Relaxed structures from a DFT study of a free-standing (101) film of 4 cation layers cut from polar orthorhombic (Pca21) Hf0.5Zr0.5O2; polar axis c, Hf and Zr in alternate planes, 1×2 cell, with 1 × (O²⁻ added on the positive face and O²⁻ taken off on the negative face) per 74 Å² cell

They can include metastable forms, forms that only their symmetry keeps from distorting, and reference structures, such as a clean host or a free molecule. Many lattices were held, and may come from another functional. Learned potentials proposed many of the starting structures, and made any amorphous part.

A film (8 Hf, 32 O and 8 Zr atoms), relaxed in r2SCAN+rVV10:
48
Lattice="5.0387 0 0 0 14.6084 0 0 0 21.6" pbc="T T F"
O 0.886 13.486 6.988
O 2.43 9.247 7.948
O 2.573 5.712 7.997
O 2.199 2.141 8.148
Zr 1.3 11.85 8.077
O 4.741 10.701 8.187
Zr 1.33 4.071 8.326
O 2.973 13.251 8.324
Hf 1.518 0.141 8.395
Hf 1.621 7.505 8.425
O 4.445 3.656 8.605
O 0.231 6.035 8.786
O 0.551 13.267 9.502
Zr 3.743 9.677 9.573
O 0.291 1.237 9.865
Zr 3.627 2.263 9.943
O 0.478 8.467 9.895
O 2.317 11.236 9.857
Hf 3.768 5.496 9.989
O 2.847 7.459 9.96
O 2.745 0.275 10.129
O 2.133 4.017 10.098
Hf 3.676 12.889 10.199
O 4.673 11.136 10.845
O 4.565 3.986 11.128
O 4.714 6.527 11.644
Zr 1.351 7.644 11.581
Zr 1.248 0.299 11.656
O 2.778 9.431 11.688
O 2.588 2.135 11.778
O 2.284 5.726 11.88
O 2.227 12.882 11.851
O 4.564 13.848 11.942
Hf 1.292 11.055 12.038
Hf 1.283 3.799 12.228
O 0.225 1.986 12.667
O 0.541 9.093 12.737
O 2.172 0.236 13.432
Zr 3.759 5.711 13.359
Hf 3.747 9.596 13.419
O 4.909 11.493 13.471
Hf 3.549 1.737 13.619
Zr 3.586 13.13 13.589
O 0.431 4.883 13.708
O 2.888 3.711 13.779
O 2.483 11.116 13.813
O 3.326 7.651 13.924
O 4.284 0.075 14.612

A film (8 Hf, 32 O and 8 Zr atoms), relaxed in r2SCAN+rVV10:
48
Lattice="5.0387 0 0 0 14.6084 0 0 0 21.3" pbc="T T F"
O 1.902 5.925 7.047
O 1.643 13.202 6.997
O 4.418 1.051 7.543
O 1.992 2.274 7.682
Hf 1.142 0.384 7.941
O 2.216 9.489 7.897
Zr 1.262 4.228 7.957
Zr 1.209 11.663 8.086
O 4.346 3.965 8.155
Hf 1.494 7.546 8.165
O 4.31 11.298 8.285
Zr 3.69 2.151 9.134
O 0.517 6.053 9.188
O 0.535 13.418 9.251
O 2.788 0.082 9.506
O 0.282 8.609 9.519
Zr 3.611 9.682 9.54
O 2.834 7.354 9.571
O 2.262 3.896 9.675
O 0.486 1.385 9.78
O 2.219 11.399 9.839
Hf 3.822 5.336 9.995
Hf 3.799 12.874 10.03
O 4.669 3.726 10.732
O 4.632 11.199 10.864
Zr 1.355 0.249 11.155
Zr 1.304 7.474 11.311
O 2.649 9.292 11.346
O 2.866 1.91 11.4
O 2.295 5.476 11.563
O 4.618 6.435 11.64
O 4.667 13.842 11.639
O 2.334 12.988 11.746
Hf 1.378 3.584 11.813
Hf 1.336 11.004 11.956
O 0.316 9.156 12.343
O 0.665 1.673 12.509
Hf 3.86 2.123 13.135
O 2.22 7.435 13.065
Hf 3.612 8.91 13.248
O 5.032 4.119 13.263
Zr 3.656 5.683 13.308
Zr 3.781 12.969 13.286
O 2.606 3.684 13.503
O 2.898 10.834 13.473
O 0.422 12.023 13.464
O 3.516 0.286 13.921
O 4.304 7.276 14.303

A film (8 Hf, 32 O and 8 Zr atoms), relaxed in r2SCAN+rVV10:
48
Lattice="5.0387 0 0 0 14.6084 0 0 0 21.5" pbc="T T F"
O 1.708 5.845 6.985
O 4.251 8.078 7.719
O 2.371 2.068 8.037
Zr 1.419 4.135 7.956
O 4.906 2.841 8.062
Hf 0.952 7.315 8.178
O 4.343 10.813 8.221
O 1.689 9.371 8.413
O 2.387 13.147 8.382
Hf 1.459 0.377 8.615
O 5.028 13.55 8.63
Zr 1.092 11.466 8.686
O 0.2 5.51 8.9
Zr 3.564 9.225 9.228
O 2.71 4.262 9.474
Zr 3.809 2.43 9.637
O 2.421 7.138 9.785
Hf 3.697 12.98 10.003
O 2.846 0.395 10.119
O 2.581 11.196 10.142
O 0.475 1.218 10.162
O 4.929 7.767 10.163
Hf 3.896 5.739 10.341
O 0.138 11.565 10.555
O 4.817 3.82 10.875
O 2.796 9.159 11.524
Zr 1.397 7.564 11.592
Zr 1.452 0.483 11.837
O 2.615 2.472 11.796
O 2.383 13.058 11.833
O 4.792 13.922 11.756
O 2.439 5.534 11.92
Hf 1.5 11.041 12.014
O 4.953 6.094 12.156
Hf 1.097 3.99 12.405
O 0.387 9.323 12.44
O 0.411 1.889 12.938
Zr 3.834 13.043 13.299
Hf 3.694 9.045 13.389
Hf 3.58 2.395 13.528
O 2.268 7.547 13.453
O 3.019 10.986 13.522
O 0.465 12.082 13.501
O 2.992 0.414 13.705
Zr 3.608 5.878 13.737
O 4.778 4.14 13.872
O 2.375 3.949 14.075
O 4.452 7.494 14.515

A film (8 Hf, 32 O and 8 Zr atoms), relaxed in r2SCAN+rVV10:
48
Lattice="5.0387 0 0 0 14.6084 0 0 0 21.1" pbc="T T F"
O 1.877 12.684 6.987
O 4.48 0.888 7.236
Hf 0.945 14.3 7.81
O 1.854 2.246 7.939
O 2.329 5.894 8.019
O 0.022 9.377 8.109
Zr 1.305 11.129 8.12
Zr 1.131 4.226 8.184
O 2.46 9.265 8.153
O 4.855 12.679 8.22
O 4.97 6.083 8.504
Hf 1.223 7.696 8.671
Zr 3.608 1.712 8.81
O 4.34 3.618 8.799
O 2.482 14.407 9.308
O 2.756 11.407 9.417
O 5.02 0.191 9.654
Zr 3.779 9.496 9.707
Hf 3.503 5.606 9.795
O 1.965 4.196 9.921
Hf 3.984 12.929 10.008
O 2.736 7.543 10.11
O 0.15 11.131 10.28
O 0.254 8.086 10.392
O 2.803 1.972 11.052
Zr 1.523 0.288 11.192
O 4.772 4.889 11.272
O 0.3 1.883 11.646
O 2.752 9.923 11.642
O 2.557 12.937 11.561
Hf 1.374 3.625 11.84
O 0.042 13.345 11.781
O 2.396 5.719 11.912
Zr 1.492 7.73 12.169
Hf 1.152 11.413 12.171
O 0.392 9.49 12.654
O 2.372 0.388 13.033
Hf 3.879 1.882 13.034
Zr 3.992 5.268 13.115
O 0.229 6.739 13.314
O 2.664 3.494 13.355
Hf 3.634 9.899 13.421
Zr 3.688 13.33 13.388
O 0.076 3.635 13.495
O 2.795 8.124 13.667
O 4.864 11.666 13.677
O 2.429 11.533 13.791
O 4.59 0.335 14.113

A film (8 Hf, 32 O and 8 Zr atoms), relaxed in r2SCAN+rVV10:
48
Lattice="5.0387 0 0 0 14.6084 0 0 0 21.1" pbc="T T F"
O 2.857 11.858 6.976
O 0.644 8.758 7.146
O 0.373 13.468 7.631
Zr 1.547 10.494 7.698
O 4.997 2.255 7.889
O 2.391 2.357 8.148
O 2.867 9.036 8.126
Hf 1.146 0.604 8.167
O 2.487 5.5 8.198
Hf 1.446 7.381 8.357
Hf 3.777 12.679 8.47
Zr 1.116 3.954 8.586
O 0.056 5.819 8.588
O 2.975 14.536 8.757
O 0.034 11.03 9.011
O 2.562 11.248 9.507
Zr 3.711 1.975 9.596
O 0.467 8.214 9.926
Zr 3.846 9.402 9.857
O 0.398 0.705 9.974
Hf 3.628 5.469 9.984
O 2.864 7.371 10.014
O 4.771 3.682 10.097
O 2.253 3.895 10.303
Hf 1.364 11.455 11.21
O 2.889 1.36 11.38
O 2.406 9.453 11.388
O 2.446 13.221 11.371
O 0.07 5.943 11.505
O 5.008 12.927 11.545
O 4.764 10.256 11.579
Zr 1.502 7.623 11.775
Zr 1.117 0.091 11.919
O 2.58 5.793 11.996
Hf 1.223 4.067 12.309
O 0.363 2.231 12.395
O 2.194 11.293 13.013
O 0.015 8.065 13.1
Zr 3.633 12.939 13.114
Hf 3.602 1.658 13.187
Hf 3.641 9.786 13.174
Zr 4.059 6.312 13.294
O 2.76 3.455 13.393
O 2.638 7.927 13.544
O 4.84 14.596 13.482
O 2.388 0.063 13.597
O 0.294 4.935 13.873
O 4.394 11.346 14.124
